DFT results

- polar o-HfO2 with 6.25% of the cations replaced by La and 1.56% of the O sites left vacant as compensation, (111)-oriented film at +2% biaxial strain, single Hf30La2O63 special quasirandom structure: r2SCAN (remark: not checked against measurements) mean static permittivity (at fixed strain) 26.6, static permittivity normal to the film (at fixed strain) 24.5, mean optical permittivity 4.66, static permittivity along the long axis a (at fixed strain) 21.7, static permittivity along b (at fixed strain) 27.8, static permittivity along the polar axis c (at fixed strain) 30.4